Calculated properties

FrPbF5 in Imma by hybrid DFT (HSE06) => calculated E_g 4.6 eV
CrRh2Cu in P4/mmm by DFT (r2SCAN) => Cr 3d projected DOS at the Fermi level (states/eV per Cr atom) 0.63, Rh 4d projected DOS at the Fermi level (states/eV per Rh atom) 0.88, Cu 3d projected DOS at the Fermi level (states/eV per Cu atom) 0.29
Cu17Mg7O24 in Pmm2 by r2SCAN shifted to the HSE06 gap => direct optical absorption onset E_onset at 1 μm⁻¹ 3.36 eV, calculated absorption onset relative to the band gap 0.58 eV, direct optical absorption onset E_onset at 10 μm⁻¹ 3.63 eV, absorption coefficient at 589 nm from direct transitions 0.00 per μm, limiting efficiency of a 0.5-micrometre-thick solar cell based on the direct absorption spectrum 2.6 %
La2Ru3 in Cmce by DFT (r2SCAN) => shortest Ru–Ru bond length 2.47 angstrom, La–Ru nearest-neighbor distance 2.98 angstrom
KZnNpS3 in Cmcm by r2SCAN+rVV10 => saturation magnetization 0.31 T
Na6MnF8 in Fm-3m by r2SCAN+U => μ_Mn 4.23 μ_B
BaAu2Sb2 in P21/m by r2SCAN+rVV10 => Ba 5p orbital occupancy per atom 6.0, occupied Ba 5p band centre relative to E_F -13.89 eV, Au 5d orbital occupancy per atom 9.7, occupied Au 5d band centre relative to E_F -4.93 eV, Sb 5s orbital occupancy per atom 1.8, occupied Sb 5s band centre relative to E_F -9.52 eV
Ba2(NO3)(OH)3 in P-62m by DFT (r2SCAN) => electric field gradient (EFG) V_zz at barium nuclei -7.36 ×10²¹ V/m², Ba-site field-gradient asymmetry parameter 0.00, absolute value of eQV_zz/h at the barium nucleus 42.0 MHz, maximum barium nuclear quadrupole resonance (NQR) frequency 21.0 MHz, electric field gradient (EFG) V_zz at nitrogen nuclei -0.38 ×10²¹ V/m², N-site field-gradient asymmetry parameter 0.00
SrCaNi10 in Pmmm by DFT (r2SCAN) => Drude plasma energy ħΩ_p 4.05 eV, square root of the mean-square Fermi velocity 3.13 ×10⁵ m/s, bulk resistivity × electron mean free path 11.5 ×10⁻¹⁶ Ω m², minimum plasma energy ħω_p 3.81 eV, largest principal plasma frequency 4.44 eV, ρ_0λ along the best axis 9.01 ×10⁻¹⁶ Ω m²
MgSnSiO5 in C2/c by DFT (r2SCAN) => calculated smallest direct band-gap energy E_g,dir 3.74 eV, calculated E_gap with SO coupling 3.74 eV
CaYFe2O6 in Pmn2_1 by r2SCAN+U => electric field gradient (EFG) V_zz at iron nuclei 4.25 ×10²¹ V/m², Fe-site field-gradient asymmetry parameter 0.55
KCd4As3 in R-3m by r2SCAN+rVV10 => formation energy from the elements -0.3 eV per atom
Rb2Zn2O3 in C2/m by r2SCAN+SOC => magnitude of the valence-band spin splitting 0.00 meV, linear spin-splitting coefficient for holes 0.00 eV Å, CB spin splitting 0.00 meV, spin-splitting coefficient α for conduction electrons 0.00 eV Å
MnPd4PtP in P4/mmm by DFT (r2SCAN) => rigidity modulus 66.9 GPa, modulus of elasticity in tension 179 GPa, Poisson coefficient 0.34, crystal density 11.2 g cm⁻³, K 182 GPa, universal anisotropy index A^U 0.52
Li2PtF6 in P4_2/mnm by DFT (r2SCAN) => mean Bader basin volume V_Bader of Li 2.9 Å3, mean Bader basin volume V_Bader of Pt 12.2 Å3, mean Bader basin volume V_Bader of F 13.2 Å3
Na3CoO4 in Fmm2 by hybrid DFT (HSE06) => calculated E_g 2.2 eV